tetragonal RbTl$_2$NbSe$_4$ (I$\bar{4}$2m) by hybrid DFT (HSE06) => theoretical bandgap energy 2.72 eV
A15 Nb$_3$Pt (Pm$\bar{3}$n), Pb on the Nb site, x_Pb = 16.7% by hybrid DFT (HSE06) => density of states N(E) averaged over approximately E$_F$ ± 0.4 eV 0.613 states/eV per atom
rhombohedral VTlF$_2$ (R$\bar{3}$m) by DFT (r2SCAN) => unit-cell parameter a 3.283 angstrom, c-axis length 25.03 angstrom, ρ 6.255 g/cm³, mean NN distance 2.392 angstrom, shortest nearest-neighbor distance 2.100 angstrom
orthorhombic In$_3$GaSe$_3$S (Pmc2$_1$), freestanding sheet, 2 monolayers by r²SCAN+D4 (remark: doubtful) => E$_{vac}$ − E$_{VBM}$ 6.04 eV
TaNbP2 (Pc) by DFT (r2SCAN) => unit-cell parameter a 4.709 angstrom, b 9.418 angstrom, c-axis length 6.185 angstrom, ∠(a, c) of the conventional cell 112.4 °
Fr3FeF6 (Fm-3m) by r²SCAN+rVV10 => enthalpy of formation -2.90 eV atom⁻¹
In5P2Sb3, (010) film, about 9 Å thick (on the ordered crystal's own axes), with Al for the outermost In by BEEF-vdW => work function Φ 4.68 eV
monoclinic Ag$_2$HgGeSTe$_3$ (Cm), Se on the S site, 1 out of 4 by r²SCAN+rVV10 => substitutional energy 0.19 eV
tetragonal Sr$_2$AlO$_4$ (I4/mmm) by SG4 => density of states N(E) averaged over approximately E$_F$ ± 0.2 eV 1.048 states/eV per atom
monoclinic In$_3$Bi$_3$TeSe$_5$ (Cm) by DFT (r2SCAN) => reciprocal of the direction-averaged inverse hole effective mass 0.508 mₑ, Hill shear modulus 9.46 GPa, Hill-averaged Young's modulus 24.97 GPa, max. Γ phonon freq. (computed cell) 153.7 1/cm, formation energy referenced to the R3m phases of InBiTe$_2$ and InBiSe$_2$ 7.734 meV per atom, ν (Hill average) 0.320
monoclinic La$_8$AgCu$_2$ (C2/m) by DFT (PBEsol) => θ$_D$ from the mean sound velocity 157.2 K
tetragonal Pb$_2$Sn$_2$S$_3$Se (P4mm), neutral Se-on-S antisite defect (site 1 of 3), 32-atom cell, chemical potentials of the pure elements by MACE-MPA-0 (machine-learned potential) => defect formation enthalpy ΔH$_f$ -0.12 eV
cubic Fe$_{11}$Si$_5$ (Pm$\bar{3}$m) by hybrid DFT (HSE06) => density of states N(E) averaged over approximately E$_F$ ± 0.4 eV 0.425 states/eV per atom, near-E$_F$ spin polarization -40.19 %, maximum spin magnetic moment on a single atom 2.944 Bohr magnetons
orthorhombic Zr$_2$Ta$_6$Rh (Immm) by DFT (PBEsol) => theoretical bandgap energy 0.00 eV
InGaBP3 (Cm) by DFT (PBEsol) => reciprocal of the direction-averaged inverse hole effective mass 0.226 mₑ, Hill shear modulus 57.36 GPa, Hill-averaged Young's modulus 143.1 GPa, ν (Hill average) 0.247, hardness (Vickers, empirical estimate) 8.661 GPa
tetragonal Cu$_2$ZnI$_4$ (I$\bar{4}$2m), neutral interstitial Cu, 35-site supercell by DFT (r2SCAN) => largest displacement of a host atom 1.131 angstrom